First-principles data

Within r2SCAN, a chemically disordered alloy of Zn₀.₈₆₇Sn₀.₁₃₃O in P6₃mc, hexagonal (remark: The cell didn't keep the structure that is given, since its atoms moved up to 1.2 Å from their sites, so its values are those of a distorted form) is found to have a mixing energy of 4.1 meV/atom, an interaction parameter of 0.071 eV per shared site, a density of 5.88 g/cm³ and a volume above Vegard's law of -2.0 %.